Computed values

At the HISS level, Cr2TaNbC4 (P2/m, monoclinic) shows a computed Eg of 0.00 eV.
At the HSE level, SrCa5Pt3Li3 (Cm) (at 1 GPa) shows a computed Eg of 0.00 eV.
At the HSE06+D3(BJ) level, C22H8NiO6S12 (P21/c, monoclinic) (at 3 gigapascals) shows a computed Eg of 0.84 eV.
According to HSE, MgZnV2O6 (Amm2, orthorhombic) (UUD spin structure) has a computed Eg of 3.98 eV.
At the HSE level, Cs3KAg2P2 (Pm, monoclinic) shows a computed Eg of 1.59 eV.
According to r²SCAN, Mg5ZnSTe5 (P3m1, trigonal) has a computed Eg of 2.06 eV.
At the DFT-LDA level, Ni8Li3ZnGe4 (I4/mmm, tetragonal) shows a computed Eg of 0.00 eV.
At the HSE level, Co2O (Pnnm) (on the lattice of Co2N) shows a computed Eg of 0.00 eV.
At the rev-vdW-DF2 level, Ga2S2ClI (Pmm2) shows a computed Eg of 0.60 eV.
At the AM05 level, Ba2ZrTaO6 (Fm-3m) shows a computed Eg of 0.00 eV.
According to N12-SX, trigonal barium silicide has a computed Eg of 0.00 eV. Experiment gives BaSi2 (orthorhombic) a band gap of 1.3 eV (polycrystal, resistivity vs temperature).
At the DFT-LDA level, MoOBr2 (C2/m) (+3.6% biaxial strain in the (100) plane) shows a computed Eg of 0.00 eV.
At the WC level, BaScB2O6 (R-3, rhombohedral) shows a computed Eg of 0.00 eV.
According to r2SCAN+D3(BJ), C5H3ClN2O2 (P1, triclinic) (at 2 gigapascals) has a computed Eg of 2.63 eV.
At the PBEsol+DMFT level, IrCo3Ag (R3m, rhombohedral) shows a computed Eg of 0.00 eV.
According to GGA-PBEsol, YC (P63/mmc) has a computed Eg of 0.00 eV.
At the r²SCAN level, Zr5VC6 (C2/m, monoclinic) (-2.25% biaxial strain in (001), no Poisson relaxation) shows a computed Eg of 0.00 eV.
At the GGA-PBEsol level, Ba2GaSnP (P21/m) shows a computed Eg of 0.00 eV.
At the HSEsol level, Mn2IrRh2PtAl2 (P-4m2, tetragonal) (ordered, space group P-4m2, 67% unlike pairs) shows a computed Eg of 0.00 eV.
At the HSE level, C7H10O5 (P1, triclinic) shows a computed Eg of 6.63 eV.
At the HSE level, Pt3TeSe3S2 (Cm) shows a computed Eg of 0.00 eV.
According to HSE, HfTi2Si3 (P-1, triclinic) has a computed Eg of 0.00 eV.
At the HSE level, indium sesquioxide (In2O3) (C2/m, monoclinic) (-1.5% (001) biaxial strain) shows a computed Eg of 2.19 eV. In experiments on In2O3 (Ia-3), the optical gap is 3.75 eV (direct, undoped).
According to r²SCAN, BaCuMnTe3 (P21/m, monoclinic) (using the BaCuMnSe3 cell parameters) has a computed Eg of 0.00 eV.